Computed values

When ZrCp(NMe2)3 adsorbed on bare Cu(111) (adsorbed without dissociation, 0.67/nm²) is calculated with rev-vdW-DF2, the min. d(N–Cu), adsorbate N to surface Cu is 2.23 Å.